First-principles data

- amorphous InGaZnO4, O atom (bonded to 3 In and 1 Zn; 2.70 Å from the defect) at an O vacancy holding one H (charge -1; as H on metal; the missing O was bonded to 1 In and 3 Zn; nearest metals In at 1.4 Å, Zn at 2.2 Å, Zn at 2.4 Å, Zn at 3.0 Å and In at 3.2 Å): r2SCAN (remark: not checked against measurements; a learned potential made the glass; metals trap two of the electrons, and in HSE06 such forms are almost never as stable as charge +1; includes a lasting rearrangement of the glass; without the cell's charged background, about 0.2 eV higher per unit of positive charge; with the core hole its sign may differ) O 1s binding energy shift in the initial-state approximation, relative to the O mean in the pristine film 0.15 eV, defect-induced initial-state shift in the O 1s binding energy of the same atom -0.14 eV